We ran r²SCANh on monoclinic Ca₈Mg₈SbO₄(AsO₄)₇F₈ (No. 5) and found that its density is 3.88 g/cm³ and its energy above competing phases is 18 meV/atom.
We ran r²SCAN+rVV10 on monoclinic Bi₃Te₂S₂ (No. 12) and found that its density is 6.99 g/cm³, its energy above competing phases is 146 meV/atom, its cohesive energy is 2.89 eV/atom and its states at Fermi level is 0.44 per eV per atom.
We ran r²SCAN+rVV10 on trigonal CuScTeS (No. 156) and found that its density is 5.04 g/cm³, its energy above competing phases is 90 meV/atom and its cohesive energy is 4.64 eV/atom.
We ran r²SCAN+rVV10 on trigonal SrSiTeO₆ (No. 149) and found that its density is 4.93 g/cm³, its energy above competing phases is -6 meV/atom and its cohesive energy is 5.28 eV/atom.
We ran DFT (LDA) on orthorhombic Cu₂₄Al₇Pb (No. 44) and found that its density is 8.40 g/cm³, its energy above competing phases is 45 meV/atom and its states at Fermi level is 0.30 per eV per atom.
When tetragonal Ta₅W₅Mo₂ (No. 123) is calculated with DFT-r2SCAN, the density is 16.84 g/cm³, the energy above competing phases is 13 meV/atom, the cohesive energy is 7.71 eV/atom and the states at Fermi level is 0.49 per eV per atom.
When hexagonal diamond Si (P63/mmc) is calculated with r²SCAN+rVV10, the density is 2.33 g/cm³, the energy above competing phases is 13 meV/atom and the cohesive energy is 4.81 eV/atom. In experiments on Si (diamond structure, Fd-3m), the cohesive energy is 4.63 eV per atom. In experiments on Si (phase not stated), the density is 2.33 g/cm³ (77 K).
When hexagonal Ti₂TaInC₂ (No. 194) is calculated with DFT-r2SCAN, the density is 8.40 g/cm³, the cohesive energy is 6.67 eV/atom and the states at Fermi level is 0.291 per eV per atom.
When tetragonal Ag₃MnF₇ (No. 127) is calculated with r²SCAN+rVV10, the density is 6.03 g/cm³, the energy above competing phases is 38 meV/atom and the cohesive energy is 3.62 eV/atom.
We ran DFT-r2SCAN on iridarsenite (iridium diarsenide) and found that its density is 10.73 g/cm³, its energy above competing phases is -115 meV/atom and its cohesive energy is 4.84 eV/atom. Measurements on IrAs2 (P21/c) find a density of 10.92 g/cm³ (arsenopyrite, 298 K).
When rhombohedral KNdO₂ (No. 166) is calculated with DFT-HSE06, the density is 5.03 g/cm³ and the energy above competing phases is -112 meV/atom. As measured, it has a density of 5.15 g/cm³ (α-NaFeO2 type, powder, directly measured, not X-ray density).
When rhombohedral AgSeCN (No. 160) is calculated with DFT-r2SCAN, the density is 3.45 g/cm³, the energy above competing phases is 385 meV/atom and the cohesive energy is 4.12 eV/atom.
We ran DFT-r2SCAN on cubic Li₂PtIn (No. 216) and found that its density is 8.48 g/cm³, its energy above competing phases is -48 meV/atom, its cohesive energy is 3.44 eV/atom and its states at Fermi level is 0.34 per eV per atom.
We ran DFT-r2SCAN on Y3Pt2Zn3 (Cmcm) and found that its density is 8.61 g/cm³, its energy above competing phases is 51 meV/atom, its cohesive energy is 4.36 eV/atom and its states at Fermi level is 0.61 per eV per atom.
We ran DFT-r2SCAN on trigonal La₆Ir₂Pt (No. 162) and found that its density is 7.70 g/cm³, its energy above competing phases is 33 meV/atom, its cohesive energy is 5.56 eV/atom and its states at Fermi level is 0.75 per eV per atom.
When Hg2InBr (Cmcm) is calculated with r²SCAN+rVV10, the density is 8.75 g/cm³, the cohesive energy is 1.75 eV/atom and the states at Fermi level is 0.11 per eV per atom.